* unsaturated bond on a Si atom bonded to three other Si atoms, close to the interface of Al2O3 on Si(001), 0.9 Å into the Si from interface 1, the upper (001) face of Si against Al2O3, total charge 0, reaction: Si• + HF → Si-F + H: LC-ωPBE (remark: one path at one site in one model; the released atom ends up bonded, not free; more than one step, with one saddle converged; not checked against measurements) energy of the transition state relative to the neutral dangling bond alone and HF in the gas 0.65 eV
* O₂Si≡Si• centre near the SiO2/Si(110) interface, 1.4 Å into the amorphous SiO2 from interface 1, total charge 0, reaction: Si• + HF → Si-F + H: HSE06 hybrid DFT (remark: one path at one site in one model; the released atom ends up bonded, not free; more than one step, with one saddle converged; not checked against measurements) energy of the transition state relative to the neutral dangling bond alone and HF in the gas 0.23 eV